Calculated properties

Compound; Symmetry; Theory; Mean electron mass [electron masses]
normal spinel manganese gallate; -; r2SCAN+U; 0.30
C₂₀H₂₀CdN₂O₈; P1̄; r2SCAN+rVV10; 4.60
Mn₄Y₈Ba₅O₂₁; I4/m; r2SCAN+U; 3.60
elpasolite InLiK₂F₆; -; r2SCAN; 0.71